Calculated properties

formula & space group & case & theory & ZPL (h⁺ capture at q = -1) [eV] & structural relaxation energy after a defect of charge -1 captures a hole [eV] & avg. phonon energy (h⁺ capture at q = -1) [meV] & Huang–Rhys factor S (lower bound, hole capture, q = -1) & classical energy barrier for hole capture by multiphonon emission at charge -1 [eV] & emission maximum assuming radiative hole capture by a center of charge -1 [eV] \\
\hline
monazite-type bismuth phosphate & P2$_1$/c & bismuth-site iron (FeBi) & r2SCAN with HSE06 band edges & 2.71 & 1.00 & 68 & 14.7 & 0.73 & 1.71 \\